Simulation summary

## Ag1 Ba2 O4 Sc1 [P4/mmm]
PBEsol results
remark: without LO-TO splitting
highest-frequency Γ mode without LO–TO splitting: 620 cm⁻¹

## Na2 S1 Sc1 Se3 Y1 [Pm]
r2SCAN results
average distance from Se to its 6 nearest neighbors: 2.884 Å
average distance from S to its 6 nearest neighbors: 2.840 Å

## RbBiTe2 [R-3m]
PBEsol results
bulk modulus K: 27 GPa

## CdHg4Se5 [I-4]
HSE06 results
V/N: 29 Å3/atom

## Cu1 Fe2 Mn1 N1 [P4/mmm]
PBEsol results
net spin moment: 1.0 μB/atom

## As4 B4 In1 N1 [R3m], (10-10) in-plane biaxial strain of +2.4%
HSE06 results
V/N: 15 Å3/atom

## Al2 O6 W1 [P-31m], (0001) in-plane biaxial strain of -2.4%
AM05 results
orientationally averaged electronic relative permittivity εr,∞: 5.262
static refractive index n(0) averaged over directions: 2.294
extraordinary minus ordinary refractive index: 0.241

## FeB [Cmcm], -1.2% biaxial strain in the (001) plane
HSE06 results
remark: doubtful; without LO-TO splitting
highest-frequency Γ mode without LO–TO splitting: 829 cm⁻¹

## C1 Mo2 Si1 [Pmn21]
r2SCAN+SOC results
density of states within about 0.2 eV of the Fermi energy: 0.543 states/eV per atom

## Al1 Zn3 [P63/mmc]
HSE06 results
computed band gap: 0.0 eV

## S2 Se4 Ti3 [P3m1], (0001) in-plane biaxial strain of -0.5%
LDA results
density of states within about 0.2 eV of the Fermi energy: 0.321 states/eV per atom
elastic strain energy: 0.556 meV per atom
half-trace of the in-plane stress tensor (compression negative): -0.828 GPa

## Lu3GaInN5 [Imm2]
PBEsol results
remark: doubtful
orientationally averaged electronic relative permittivity εr,∞: 11.03
static refractive index n(0) averaged over directions: 3.321

## SrCaPt2Ge6 [Amm2]
PBEsol results
lowest zone-centre optic mode frequency (negative when imaginary): 74.60 cm⁻¹

## TaNb3 [Cmcm]
PBEsol results
ΘD (elastic): 258.9 K

## Bi1 Ge1 O5 Sb1 [Cm], +2.4% strain along [001], no Poisson relaxation
HSE06 results
computed band gap: 3.4 eV

## Au1 Pt5 [P4/mmm]
HSE06 results
V/N: 16 Å3/atom